crystal, symmetry, method, calculated direct band gap [eV]
Bi2InSbS6, "Cm, no. 8", HSE06@PBE, 1.511